Simulation summary

| Formula | System | Theory | Remark | ¹¹⁵In C_Q [MHz] |
|---|---|---|---|---|
| amorphous In-Ga-Zn oxide (In:Ga:Zn = 3:1:2) | In atom (bonded to 5 O at 2.09 to 2.28 Å), defect-free, quenched sample 6 | HSE06 on r²SCAN geometries | such values missed their lab check, which had only other elements; a learned potential made the glass | 378 |